Computed values

layered hexagonal phase of GaN containing calcium at 16.7% and hafnium at 16.7% of the cation sites, constrained to stay flat, clamped to the wurtzite phase's (0001) plane at +2% biaxial strain, one quasi-random Ga32Ca8Hf8N48 cell | r2SCAN (remark: not checked against measurements) | energy relative to the wurtzite film 257.0 meV per formula unit
layered hexagonal (held flat) AlN with Zn on 16.7% of the cation sites and Zr on 16.7% of the cation sites, clamped to the wurtzite phase's (0001) plane at -3% biaxial strain, one quasi-random Al32Zn8Zr8N48 cell | PBEsol (remark: not checked against measurements) | energy relative to the wurtzite film 473.0 meV per formula unit
layered hexagonal (held flat) ZnO with Cd on 8.33% of the cation sites, clamped to the wurtzite phase's (0001) plane at -2% biaxial strain, one quasi-random Zn44Cd4O48 cell | r2SCAN+rVV10 (remark: not checked against measurements) | energy relative to the wurtzite film 345.7 meV per formula unit